DFT results

According to RPBE//r²SCAN+rVV10, the reaction Ge2H6(g) + Cl* → GeH3* + GeH3Cl(g) (exchange with a surface group; the two bonds swap partners) at a surface Si atom on (110) face of silicon capped with chlorine atoms (1.25 nm² cell) (remark: not checked against measurements; includes the strain of a crowded layer) has a binding energy before reaction (negative if bound) of 0.20 eV and a reaction energy from separated reactants to separated products of 0.38 eV.